At the Stillinger-Weber (force field) level, the (11$\bar{2}$0) facet of gallium nitride (GaN) (4.8 Å thick film) shows a surface energy of 2.42 J/m2. At the DFT (PBEsol) level, hexagonal Bi$_3$Na (P6$_3$/mmc) shows an electronic density of states near the Fermi level (within about 0.2 eV) of 0.469 states/eV per atom. According to DFT (PBEsol), the (0001) surface of hexagonal Na3Sb (P63/mmc) (18.9 Å film) has a calculated minimum direct energy gap of 0.538 eV. When bulk Na3Sb (α, P63/mmc) is measured, the band gap is 1.1 eV. At the WC level, the (11$\bar{2}$0) facet of trigonal Cd$_2$SeTe$_2$Zn (P3m1) (8.8 Å thick film) (remark: doubtful: it includes the strain energy of another functional's geometry) shows a surface energy of 0.32 J/m2. According to DFT (PBEsol), triclinic Al$_3$Ga$_4$O$_{12}$Sc (P1) has an average bond length from Sc to its 4 closest atoms of 2.045 Å. At the DFT (PBEsol) level, the (010) surface of TiSiN2O (Cc) (11.6 Å film) shows an ionization potential of 5.22 eV. According to DFT (PBE), the (110) facet of tetragonal Al$_2$CoNi (P4/mmm) (8.2 Å thick film) has a surface energy of 1.76 J/m2. According to PBEsol+D3(BJ), the point defect Te$_\text{P}$ (site 1 of 3) in tetragonal Ca$_2$Cu$_6$P$_5$ (I4/mmm) (20% Te substitution) has an electronic density of states near the Fermi level (within about 0.4 eV) of 0.299 states/eV per atom. At the DFT (PBE) level, hexagonal C$_2$SiTi (P6$_3$mc) shows a calculated minimum direct energy gap of 1.004 eV. According to PBE+D3(BJ), a (10-11) film of CaZn2Sb2 (about 14 Å thick) has a conduction band minimum below the vacuum level of 3.62 eV. According to DFT-LDA, the (11-20) surface of TaNbN2 (P-6m2) (5.9 Å film) has a vacuum work function of 4.43 eV. According to DFT (PBEsol), the (110) surface of β-Y2Si2O7 (C2/m) (5.4 Å film) has a surface energy of 1.14 J/m2.